DFT results

crystal	space group	case	functional	remark	result
4-atom iridium nucleus on α-cristobalite SiO2(101) bearing 4.9 single (non-geminal) silanols per nm²	-	lowest-energy structure found, unreacted with the surface	rev-vdW-DF2	the same calculation in r2SCAN+rVV10 missed its lab check; may include a change of the surface itself; rests on an intact structure that is metastable against reacting with the surface	binding energy per atom against isolated adatoms (positive if bound) 2.67 eV; energy to detach one atom as an isolated adatom 4.18 eV
ZrO2	Pca21	Mo on Zr's site	DD-RSH-CAM	-	distance from the Mo atom to its nearest neighbour, O (charge +2) 1.74 Å; displacement of the Mo atom from the lattice site (charge +2) 0.14 Å; distance from the Mo atom to its nearest neighbour, O (charge +1) 1.88 Å; displacement of the Mo atom from the lattice site (charge +1) 0.04 Å; distance from the Mo atom to its nearest neighbour, O (charge 0) 2.02 Å; displacement of the Mo atom from the lattice site (charge 0) 0.05 Å
SiMe3(OMe) adsorbed on hydroxylated anatase TiO2(001), with 4.7 terminal OH per nm²	-	adsorbed without dissociation, 0.78/nm²	RPBE-D3//r2SCAN+rVV10	not checked against measurements; the real surface's reconstruction is left out	adsorption energy (negative if bound) -0.89 eV
the reaction CCHCHCHCHCC* → CCHCHCCHCC* + H* on Ru(10-15)	-	-	RPBE//rev-vdW-DF2	not checked against measurements	reaction energy (each species adsorbed separately) -0.05 eV
the gas-phase abstraction Al(CH3)2Cl + CH3 → Al(CH3)2 + CH3Cl	-	-	transition-state theory with Eckart tunneling on ωB97M-V//ωB97X-D3(BJ)	-	log10 of the reaction probability per collision (100 °C, high-pressure limit) -26.3; log10 of the reaction probability per collision (200 °C, high-pressure limit) -21.6; log10 of the reaction probability per collision (300 °C, high-pressure limit) -18.5; log10 of the reaction probability per collision (400 °C, high-pressure limit) -16.3
the Σ53 (6-41)[11-2] symmetric tilt grain boundary in CsCl-type IrAl	-	-	LAK + Landauer transport	the same calculation in r2SCAN missed its lab check on pure metals' clean boundaries; may not be converged	specific resistance 9.92 fΩ m²; mean electron reflection probability 73.7 %; Landauer conductance per area 0.07431 ×10¹⁵ S/m²
gas-phase dissociative electron attachment e⁻ + AlH2(OSiMe3) → AlH2 + OSiMe3⁻	-	-	r2SCAN-D4//ωB97X-D3(BJ)	not checked against measurements	thermochemical threshold energy at 0 K 2.74 eV
adsorbed N2H4 on bare W(110)	-	adsorbed without dissociation, 0.88/nm²	RPBE	the same calculation in r2SCAN+rVV10 missed its lab check	adsorption energy (negative if bound) -1.06 eV
adsorbate-free Cu (111) facet	-	Si atom (bonded to 3 H, and to 3 Cu of the surface) of intact adsorbed Si2H6, surface concentration Γ = 1.14 nm⁻²	r2SCAN ΔSCF on r2SCAN+rVV10 geometries	its lab check passed, but had no case like this; partly dissociated, with a bond stretched by over 18%; at best metastable, as a reacted form is lower	core-level Si 2p3/2 binding energy (from the Fermi level, calibrated to one measured line) 100.02 eV
reaction ring-C6* → chain-C6* on Al/Ni-terminated NiAl(110)	-	chain-C6: a chain of bare carbon atoms, ring-C6: a ring of bare carbon atoms	rev-vdW-DF2	this method missed its lab check	activation barrier from the adsorbed reactant 0.70 eV
an isolated pair of neutral Sc and Y atoms	-	lowest electronic state found	scalar-relativistic r2SCAN	-	energy of the next electron configuration found above the lowest (0.6 Å apart) 0.21 eV; energy of the next electron configuration found above the lowest (0.7 Å apart) 0.67 eV; energy of the next electron configuration found above the lowest (0.8 Å apart) 0.01 eV; energy of the next electron configuration found above the lowest (0.9 Å apart) 0.94 eV; energy of the next electron configuration found above the lowest (1 Å apart) 0.67 eV; energy of the next electron configuration found above the lowest (1.1 Å apart) 0.80 eV
amorphous In-Ga-Zn oxide (In:Ga:Zn = 3:1:2)	-	In atom (bonded to 6 O at 2.07 to 2.25 Å), defect-free, quenched sample 5	HSE06 on r2SCAN geometries	such values missed their lab check, which had only other elements; a learned potential made the glass	quadrupole coupling C_Q of ¹¹⁵In -213 MHz